Simulation summary

SiC (silicon carbide) in P6₃mc, Mg_Si at the Si core of the basal-plane 30° Shockley partial dislocation, 4H polytype, Burgers vector 1/3⟨1-100⟩, line along ⟨11-20⟩, glide plane (0001), core structure: glide set, with its core atoms paired along the line, one defect per 12.3 Å of line
functional: r2SCAN meta-GGA
d_NN(Mg), bulk, q = -2: 2.08 Å
Löwdin partial charge of Mg in the bulk for the -2 charge state: 1.58 e

Si (silicon) in Fd3̄m, interstitial Mg in the core of the full 60° dislocation, Burgers vector 1/2⟨110⟩, line along ⟨110⟩, glide plane (111), core structure: glide set, with a 5/7 ring and its core atoms paired along the line, one defect per 15.4 Å of line
functional: r2SCAN meta-GGA
d_NN(Mg), bulk, q = +2: 2.50 Å
Löwdin partial charge of Mg in the bulk for the +2 charge state: 1.61 e